Simulation summary

Crystal; Space group; Case; Functional; Result
Mn₃Fe₂Ni₅; P4/mmm, tetragonal; biaxially strained by +1.5% in the (001) plane; PBE; strain along the (001) plane normal -1.695 %
PbSiGe₂; P3m1, trigonal; -; r²SCAN; calculated E_gap 0.00 eV
AgGeN; P63mc; -; PET-OMat-S (machine-learned potential); lowest optical-branch frequency at the BZ center (negative for an imaginary mode) -49.41 cm^-1
PdNiGeSi; P2₁/m, monoclinic; -; PBEsol; ΔH_f -0.51 eV per atom